DFT results

| formula | symmetry | functional | electron work function [eV] |
|---|---|---|---|
| ZrCu6Si2(111) | No. 123 | RPBE | 4.2 |